Calculated properties

Tl3InCu2Cl4Br4 in Amm2, #38; PBEsol; formation enthalpy -0.74 eV/atom
Mg2Pd3Zn4 in C2/m, (001) surface, 15.0 Å film; vdW-DF-cx; work function Φ 4.28 eV